formula  system  method  net unpaired spin on all carbon atoms combined [electrons]  net unpaired spin on all iridium atoms combined [electrons]  net unpaired spin on all silicon atoms combined [electrons]
4H-silicon carbide  Ir-for-Si substitution, 4H host, h site of the Si sublattice, 0 charge state, spin-1/2, near-Cs symmetry  HSE06 hybrid DFT  0.40  0.40  0.21